LDA (VWN) predicts that hexagonal La3NiRh2Sn3 (P-62m, hexagonal) has a density of states within about 0.2 eV of the Fermi level of 0.604 states/eV per atom. SCAN predicts that rhombohedral Hf2Se3 (R-3, rhombohedral) has a density of states within about 0.2 eV of the Fermi level of 0.356 states/eV per atom. DFT-LDA predicts that VZrCN (R3m) (+0.5% uniaxial strain along [0001]) has a density of states within about 0.2 eV of the Fermi level of 0.455 states/eV per atom and a mean Fermi velocity of 3.926 10⁵ m/s. DFT (PBEsol) gives cubic NbAl3 (niobium trialuminide) (Pm-3m, cubic) a density of states within about 0.2 eV of the Fermi level of 0.551 states/eV per atom and a mean Fermi velocity of 5.304 10⁵ m/s. DFT (PBEsol) gives Nb2C (P-3m1) (+2.25% biaxial strain in the (10-10) plane, other dimensions held) a density of states within about 0.2 eV of the Fermi level of 0.486 states/eV per atom, a mean Fermi velocity of 2.813 10⁵ m/s, an energy relative to the unstrained cell of 22.73 meV/atom and a mean in-plane stress, positive in tension of 11.11 GPa. HSE06 hybrid DFT predicts that tetragonal Al4Pd5Y (P4/mmm, tetragonal) (uniaxially strained by +0.75% along [100]) (remark: doubtful) has a density of states within about 0.2 eV of the Fermi level of 0.312 states/eV per atom. WC predicts that LaYSbBi (R3m) has a density of states within about 0.2 eV of the Fermi level of 0.160 states/eV per atom and a mean Fermi velocity of 5.919 10⁵ m/s. DFT-LDA gives trigonal NbS2Se4Sn2 (P3m1, trigonal) (+2.4% isotropic strain within the (0001) plane) a density of states within about 0.2 eV of the Fermi level of 0.563 states/eV per atom. DFT (PBEsol) predicts that rhombohedral FeO3Ru (R3c, rhombohedral) has a density of states within about 0.2 eV of the Fermi level of 0.583 states/eV per atom, a spin polarisation near the Fermi level of 3.10 % and a largest spin moment on one atom of 2.762 μB. DFT (PBEsol) gives tetragonal Ba2O4Tc (I4/mmm, tetragonal) (constrained to the Sr2TcO4 lattice) a density of states within about 0.2 eV of the Fermi level of 0.317 states/eV per atom. DFT (PBEsol) gives tetragonal BaO6Ti2Y (P4/mmm, tetragonal) a density of states within about 0.2 eV of the Fermi level of 0.256 states/eV per atom. DFT (PBEsol) predicts that cubic MoTaW2 (Fm-3m, cubic) has a density of states within about 0.2 eV of the Fermi level of 0.407 states/eV per atom, a shear modulus (Hill average) of 125.6 GPa, a Young's modulus (Hill average) of 328.7 GPa, an elastic constant C11 of 483.1 GPa, an elastic constant C12 of 187.6 GPa and an elastic constant C44 of 112.7 GPa. SCAN predicts that B2 PdTi (Pm-3m, cubic) (under 2.5 GPa) has a density of states within about 0.2 eV of the Fermi level of 1.343 states/eV per atom and a mean Fermi velocity of 3.869 10⁵ m/s. DFT (PBEsol) gives tetragonal PbSn2Te4Zn (P4mm, tetragonal) a density of states within about 0.2 eV of the Fermi level of 0.233 states/eV per atom. MVS predicts that trigonal CoNi2Si4Ti2 (P-3m1, trigonal) has a density of states within about 0.2 eV of the Fermi level of 0.630 states/eV per atom. TPSS predicts that WAs (I41md) (on the lattice of TaAs) has a density of states within about 0.2 eV of the Fermi level of 0.702 states/eV per atom and a mean Fermi velocity of 3.728 10⁵ m/s.